KSrVO4 [Pnma], +3% biaxial strain in the (100) plane by GGA-PBE -> energy relative to the unstrained cell 8.531 meV/atom, mean in-plane stress, positive in tension 2.962 GPa